| Formula | Theory | Remark | Result |
|---|---|---|---|
| R-3m RbDyO2(10-14) on I-42d CuGaSe2(101) | r2SCAN+rVV10 | - | separation work 0.558 J/m^2; d_min (film–substrate) 1.80 Å; interface dipole -1.89 eV |
| CdF2(111) on a hexagonal BN(0001) substrate | r2SCAN+rVV10 | - | separation work 0.342 J/m^2; d_min (film–substrate) 2.88 Å; interface dipole 0.429 eV |
| Y4C5(010) on a HfH2(101) substrate | r2SCAN+rVV10 | - | separation work 2.33 J/m^2; d_min (film–substrate) 2.11 Å; ΔΦ (Y4C5 relative to HfH2) -1.26 eV |
| CsPbF3(100) on a RbBr(100) substrate | r2SCAN+rVV10 | - | separation work 0.389 J/m^2; d_min (film–substrate) 2.81 Å; interface dipole -0.886 eV |
| Ti2N(110) on a Cu(111) substrate, lattice match 2 | r2SCAN+rVV10 | - | separation work 3.40 J/m^2; d_min (film–substrate) 2.43 Å; ΔΦ (Ti2N relative to Cu) -1.24 eV |
| Er(10-11) on a WC(10-11) substrate, lattice match 4 | r2SCAN+rVV10 | - | separation work 3.47 J/m^2; d_min (film–substrate) 2.46 Å; ΔΦ (Er relative to WC) -0.848 eV |
| PtSe2(0001) on a Ba2Bi2O5(011) substrate | r2SCAN+rVV10 | this method failed a lab check: work of separation | separation work 0.360 J/m^2 |
| P63/mmc MgMoN2(10-12) on P63/mmc WSe2(0001), fit 2 | r2SCAN+rVV10 | - | separation work 0.395 J/m^2; d_min (film–substrate) 2.92 Å; interface dipole 0.0531 eV |
| CdF2(110) on a SnO2(100) substrate, lattice match 2 | r2SCAN+rVV10 | - | separation work 1.27 J/m^2; d_min (film–substrate) 2.01 Å; interface dipole -2.07 eV |
| Pnma SrH2(100) on R-3c Al2O3(11-23) | r2SCAN+rVV10 | - | separation work 1.55 J/m^2; d_min (film–substrate) 1.61 Å; interface dipole 0.145 eV |
| Im-3m Ta(100) on Pnma Ni2Si(001), fit 4 | r2SCAN+rVV10 | - | separation work 4.64 J/m^2; d_min (film–substrate) 2.36 Å; ΔΦ (Ta relative to Ni2Si) -0.621 eV |
| LiTaO3(11-20) on a rhombohedral LaAlO3(11-20) substrate | r2SCAN+rVV10 | - | separation work 3.18 J/m^2; d_min (film–substrate) 1.91 Å; interface dipole 0.138 eV |
| GaP(110) on a NdSe2(100) substrate | r2SCAN+rVV10 | - | separation work 0.364 J/m^2; d_min (film–substrate) 2.30 Å; interface dipole -0.587 eV |
| ZnSe(110) on a Cs2PtCl6(110) substrate | r2SCAN+rVV10 | - | separation work 0.197 J/m^2; d_min (film–substrate) 2.55 Å; interface dipole -0.0764 eV |
| SiB3(110) on an InGaP2(100) [zincblende (110)] substrate | r2SCAN+rVV10 | - | separation work 2.07 J/m^2; d_min (film–substrate) 1.94 Å; interface dipole -0.845 eV |
| SiC2N4(110) on a SnO2(100) substrate, lattice match 3 | r2SCAN+rVV10 | - | separation work 0.876 J/m^2; d_min (film–substrate) 1.66 Å; interface dipole -0.957 eV |